First-principles data

crystal	theory	RA product [fΩ m²]
(31-40) boundary between two Ru grains	r2SCAN (CP2K, on a learned potential's structure, mesh ang: 28, transmission mesh ang: 130)	0.724
Cu Σ11(113) with C_i at GB site 2	r2SCAN (CP2K, on a learned potential's structure, mesh ang: 27.5, transmission mesh ang: 130)	0.795
Σ = 5 (310) boundary in molybdenum containing oxygen in interstitial void 1	LDA (CP2K, unrelaxed, basis: double-ζ polarised, mesh ang: 24, reach ang: 12, transmission mesh ang: 130)	0.945
C-decorated Σ3(111) boundary in Mo (interstitial position 1, 3× supercell)	LDA (CP2K, on a learned potential's structure, mesh ang: 28, transmission mesh ang: 130)	0.803
(100) twist grain boundary (Σ5) of Cu decorated with O in interstitial void no. 1	r2SCAN (CP2K, on a learned potential's structure, mesh ang: 28, transmission mesh ang: 130)	0.484
(11-24) grain boundary in ruthenium with carbon replacing the host atom at the compressed site	r2SCAN (our DFT code, on a learned potential's structure)	0.694
Σ27(115) grain boundary in Cu with substitutional S at the loose site	r2SCAN (our DFT code, on a learned potential's structure, mesh ang: 28, transmission mesh ang: 130)	0.643
a Σ3(111) grain boundary in Mo with its roomy atom taken out, in a 2-fold cell	LDA (CP2K, on a learned potential's structure, transmission mesh ang: 130)	0.898
Σ3 (110) twist grain boundary in Cu with a vacancy at the tight site	r2SCAN (our DFT code, on a learned potential's structure)	0.14
Σ17(410) grain boundary in Cu with C in hole 1 and O in hole 3 and C for its roomy atom	r2SCAN (our DFT code, on a learned potential's structure)	1.250
a Σ19(331) grain boundary in Ir with F for its roomy atom	LDA (CP2K, on a learned potential's structure, grid ry: 600, mesh ang: 28, transmission mesh ang: 130)	1.043